DFT results

Crystal & Space group & System & Theory & Remark & Highest phonon wavenumber at q = 0 (without LO–TO splitting) [cm^-1] \\
\hline
Ba3Lu2O6 & I4/mmm & - & PET-MAD-S 1.6 (machine-learned potential) & without LO-TO splitting & 578 \\
ScIr$_{2}$Ga & Fm-3m, no. 225 & (110)-plane biaxial strain: -1% & HSE06 hybrid DFT & without LO-TO splitting & 311 \\
NiSi2 & Fm-3m & - & r2SCAN meta-GGA & without LO-TO splitting & 333 \\
CdFe$_{2}$SiP & I4mm, no. 107 & - & SevenNet-l3i5 (machine-learned potential) & without LO-TO splitting & 439 \\